DFT results

PBE gives Tl3AsSeS2 (space group Cm, no. 8) a density of 6.551 g/cm³, a mean distance to the nearest neighbour of 2.629 Å, a lattice constant a of 7.291 Å, a lattice constant b of 10.55 Å, a lattice constant c of 6.153 Å and a β of the conventional cell of 117.1 °.
PBEsol predicts that Sc3AlInN5 (space group Imm2) has a density of 5.276 g/cm³, a mean distance to the nearest neighbour of 2.161 Å, a lattice constant a of 3.135 Å, a lattice constant b of 4.468 Å, a lattice constant c of 15.58 Å and a mean distance from In to its 6 nearest neighbours of 2.257 Å.
r²SCAN gives Sn2GeCSi8 (space group Cm, no. 8) a density of 3.463 g/cm³, a mean distance to the nearest neighbour of 2.279 Å, a lattice constant a of 10.92 Å, a lattice constant b of 3.812 Å, a lattice constant c of 12.60 Å and a β of the conventional cell of 91.59 °.
PBE predicts that GaAlSb2 (space group P-4m2, no. 115) has a density of 4.687 g/cm³, a mean distance to the nearest neighbour of 2.695 Å, a mean distance from Ga to its 4 nearest neighbours of 2.694 Å and a mean distance from Al to its 4 nearest neighbours of 2.696 Å.
PBE gives ZrSi2N4 (space group I-42d, no. 122) a density of 4.505 g/cm³, a mean distance to the nearest neighbour of 1.799 Å, a lattice constant a of 7.150 Å, a lattice constant c of 5.866 Å and a mean distance from Zr to its 4 nearest neighbours of 2.135 Å.
r2SCAN+D3(BJ) gives NbMoW2Se8 (space group Pmm2) a density of 7.896 g/cm³, a mean distance to the nearest neighbour of 2.535 Å, a lattice constant a of 3.342 Å, a lattice constant b of 12.92 Å, a lattice constant c of 5.787 Å and a mean distance from Mo to its 6 nearest neighbours of 2.537 Å.
PBEsol gives TiZrHf2Sr4O12 (space group P4/m, no. 83) a density of 6.579 g/cm³, a mean distance to the nearest neighbour of 2.131 Å, a lattice constant a of 5.661 Å, a lattice constant c of 8.178 Å, a mean distance from Zr to its 6 nearest neighbours of 2.076 Å and a mean distance from Ti to its 6 nearest neighbours of 1.975 Å.
PBE gives Al4BAs5 (space group R3m, no. 160) a density of 3.733 g/cm³, a mean distance to the nearest neighbour of 2.370 Å and a mean distance from Al to its 4 nearest neighbours of 2.456 Å.
PBEsol predicts that Ga3InAsPSb2 (space group Cm, no. 8) has a density of 5.343 g/cm³, a mean distance to the nearest neighbour of 2.484 Å, a lattice constant a of 13.94 Å, a lattice constant b of 4.198 Å, a lattice constant c of 7.264 Å and a β of the conventional cell of 99.89 °.
PBE predicts that TaSiC2 (space group P-4m2) has a density of 7.726 g/cm³, a mean distance to the nearest neighbour of 1.978 Å, a mean distance from Si to its 4 nearest neighbours of 1.942 Å and a mean distance from Ta to its 4 nearest neighbours of 2.087 Å.
PBEsol gives HgZnS2 (space group P-4m2, no. 115) a density of 6.187 g/cm³, a mean distance to the nearest neighbour of 2.387 Å, a mean distance from Hg to its 4 nearest neighbours of 2.534 Å and a mean distance from Zn to its 4 nearest neighbours of 2.338 Å.
r²SCAN gives SiC3 (space group P-4m2, no. 115) a density of 3.328 g/cm³, a mean distance to the nearest neighbour of 1.693 Å, a mean distance from C to its 4 nearest neighbours of 1.708 Å and a mean distance from Si to its 4 nearest neighbours of 1.823 Å.